Computed values

formula; space group; theory; result; measured
Na2NpO3; C2/m; r2SCAN+U; magnetisation μ0M 0.41 T; -
Ti6NbMo2; P-3m1; r²SCAN; "magnetisation μ0M 0.15 T; spin polarization at the Fermi level 32 %"; -
InZn2Ba5; No. 140; r²SCAN; "magnetisation μ0M 0.007 T; spin polarization at the Fermi level 34 %"; -
C4H6CuO6; No. 14; r2SCAN+rVV10; magnetisation μ0M 0.077 T; -
MgMn5Ti(PO4)6; P1; r2SCAN+U; magnetisation μ0M 0.32 T; -
CrNa2F5; No. 15; r2SCAN+U; magnetisation μ0M 0.34 T; -
Au2EuSrP2; No. 164; r²SCAN; "magnetisation μ0M 0.60 T; spin polarization at the Fermi level 83 %"; -
Co5YP3; No. 63; r²SCAN; "magnetisation μ0M 0.31 T; spin polarization at the Fermi level 35 %"; -
Np2CeTl2Se6; No. 12; r2SCAN+rVV10; magnetisation μ0M 0.26 T; -
PaCeLi2Te4; No. 10; r2SCAN+rVV10; "magnetisation μ0M 0.001 T; spin polarization at the Fermi level 1 %"; -
Al9Ni3Sc2; No. 15; r²SCAN; "magnetisation μ0M 0.037 T; spin polarization at the Fermi level 26 %"; -
Sc4HfCo5; P4/mmm; r²SCAN; "magnetisation μ0M 0.13 T; spin polarization at the Fermi level 33 %"; -
NpF3; No. 194; r2SCAN+U; magnetisation μ0M 0.86 T; -
C26H28CoF2N4O10; No. 2; r2SCAN+rVV10; magnetisation μ0M 0.054 T; -
SnFeNa2F6; No. 1; r2SCAN+U; magnetisation μ0M 0.33 T; -
Mn3IrTe8; R-3m; r2SCAN+rVV10; "magnetisation μ0M 0.32 T; spin polarization at the Fermi level 46 %"; -
Zn2RhBa6; No. 14; r²SCAN; "magnetisation μ0M 0.009 T; spin polarization at the Fermi level -9 %"; -
Ni9Cr2V; No. 123; r²SCAN; "magnetisation μ0M 0.48 T; spin polarization at the Fermi level 86 %"; -
NiPt; P2; r²SCAN; "magnetisation μ0M 0.53 T; spin polarization at the Fermi level -61 %"; NiPt (disordered, Fm-3m): saturation moment per atom = 0.25 μB (disordered, vibrating sample magnetometer)
Ce3Rb2O6; No. 12; r2SCAN+U; "magnetisation μ0M 0.10 T; spin polarization at the Fermi level 100 %"; -
MnCuK2Br6; No. 87; r2SCAN+U+rVV10; magnetisation μ0M 0.17 T; -
Mn5V4Sc; No. 123; r²SCAN; "magnetisation μ0M 0.38 T; spin polarization at the Fermi level -27 %"; -
strontium hexaferrite (Fe12SrO19); -; r2SCAN+U; magnetisation μ0M 0.67 T; saturation magnetisation = 0.478 T (magnetoplumbite (M-type), 298 K)
Ni8RuPt2; P-1; r²SCAN; "magnetisation μ0M 0.77 T; spin polarization at the Fermi level -63 %"; -